Computed values

According to PBE, SrCa (P4/mmm) has an a-axis lattice constant of 4.073 Å, a c-axis lattice parameter of 5.874 Å, a crystal density of 2.176 g/cm³, a ⟨d_NN⟩ of 4.073 Å and a smallest interatomic separation of 4.073 Å.
According to r2SCAN, In5PAs4 (Cm) has an a-axis lattice constant of 14.23 Å, a b of 4.294 Å, a c-axis lattice parameter of 10.51 Å and a conventional-cell β of 119.5 deg.
At the PBEsol level, aluminum phosphate (I-4) shows an a-axis lattice constant of 5.036 Å and a c-axis lattice parameter of 7.408 Å.
At the PBEsol level, a (001) thin film of TiNiSi2 (around 10 Å in thickness, indices relative to the ordered structure's axes) shows an a-axis lattice constant of 3.842 Å, a b of 5.595 Å, a ⟨d_NN⟩ of 2.351 Å and an out-of-plane distance between the outermost atoms of 7.790 Å.
According to PBEsol, Ti3Co4Al5 (Pm) has an a-axis lattice constant of 5.407 Å, a b of 3.620 Å and a c-axis lattice parameter of 8.533 Å.
According to PBEsol, CsCl-type LiPb has an a-axis lattice constant of 3.507 Å, a crystal density of 8.245 g/cm³, a ⟨d_NN⟩ of 3.037 Å and a smallest interatomic separation of 3.037 Å. Experimentally, it has a = 3.561 Å (B2).
According to PBE, ErTlSeTe (R3m) has an a-axis lattice constant of 4.333 Å, a crystal density of 7.482 g/cm³, a ⟨d_NN⟩ of 3.067 Å and a smallest interatomic separation of 2.889 Å.
At the r2SCAN level, Sn substituting for Mo (site 2 of 2) in δ-MoN (P63mc) (4.17% Sn) shows an a-axis lattice constant of 5.769 Å, a c-axis lattice parameter of 5.658 Å, an average nearest-neighbor distance at the 6-coordinate dopant site of 2.186 Å and an atomic volume change ΔΩ/Ω_0 of 1.026 %.
At the r2SCAN level, C substituting for N in CaN2 (I4/mmm) (6.25% C) shows an a-axis lattice constant of 3.595 Å, a c-axis lattice parameter of 5.991 Å, a mean nearest-neighbor distance d_NN of the dopant site of 1.205 Å and an atomic volume change ΔΩ/Ω_0 of 1.353 %.
At the PBE level, Si-site In (In(Si)) in Co3NiSi8 (Pm-3m) (1/16 substitution) shows an a-axis lattice constant of 5.432 Å, an average nearest-neighbor distance at the 4-coordinate dopant site of 2.470 Å and an atomic volume change ΔΩ/Ω_0 of 3.589 %.
At the r2SCAN level, YLuTa2O8 (C2) shows an a-axis lattice constant of 6.966 Å, a b of 10.91 Å and a c-axis lattice parameter of 5.052 Å.
According to r2SCAN+D3(BJ), Se-site Cl (Cl(Se)) (site 4 of 5) in Pt3TeSe5 (P3m1) (doped with 20% chlorine) has an a-axis lattice constant of 3.795 Å, a c-axis lattice parameter of 15.50 Å, an average nearest-neighbor distance at the 3-coordinate dopant site of 2.619 Å and an atomic volume change ΔΩ/Ω_0 of 0.231 %.